Computed values

formula; space group; case; method; remark; result
CoFe3Cr4Mn3Si5; R3m; -; r2SCAN; doubtful; "average DOS within approximately ±0.4 eV of the Fermi level 0.291 states/eV per atom; electron spin polarization in an energy window around EF 83.64 %; highest spin magnetic moment among all atomic sites 3.337 μ_B; enthalpy of mixing ΔH_mix from the R3m end members Mn3Cr5Fe3Si5 and Mn3Fe3Co5Si5 -11.81 meV/atom"
CuPt2; P-1; neutral missing Cu atom (VCu) (next to 2 Cu and 10 Pt), 36-site supercell; HSE06; -; average DOS within approximately ±0.4 eV of the Fermi level 0.572 states/eV per atom
Al3Cu2; C2/m; -; PBEsol; -; average DOS within approximately ±0.4 eV of the Fermi level 0.307 states/eV per atom
InSb-IV; Cmcm; Ti-for-In substitution (TiIn) (site 1 of 2), 1 out of 12; HSE06; -; average DOS within approximately ±0.4 eV of the Fermi level 0.329 states/eV per atom
Sb4Se3; R-3m; -; HSE06+D3(BJ); -; average DOS within approximately ±0.4 eV of the Fermi level 0.075 states/eV per atom
Ti4P3; I-43d; neutral N in an interstitial position (N_i), 28-site supercell; r2SCAN; -; average DOS within approximately ±0.4 eV of the Fermi level 0.611 states/eV per atom
GaAu2Ba5; I4/mcm; -; HSEsol; -; average DOS within approximately ±0.4 eV of the Fermi level 0.841 states/eV per atom
rock-salt InAs; -; -; PBEsol; -; average DOS within approximately ±0.4 eV of the Fermi level 0.552 states/eV per atom
IrSc2O6; P4_2/mnm; neutral missing O atom (VO) (site 1 of 2), 36-site supercell; HSEsol; doubtful: the run may have ended in a false, metastable or unconverged electronic or spin state; average DOS within approximately ±0.4 eV of the Fermi level 0.251 states/eV per atom
In3Ag13; Amm2; neutral missing Ag atom (VAg) (site 5 of 7), 32-site supercell; PBEsol; -; average DOS within approximately ±0.4 eV of the Fermi level 0.271 states/eV per atom
WTa2TiN4; P3m1; Nb-for-Ta substitution (NbTa) (site 1 of 2), 1 out of 8; r²SCAN+SOC; -; average DOS within approximately ±0.4 eV of the Fermi level 0.242 states/eV per atom
Pt5ScP; P4/mmm; neutral missing Pt atom (VPt) (12-fold site), 28-site supercell; LDA; -; average DOS within approximately ±0.4 eV of the Fermi level 0.257 states/eV per atom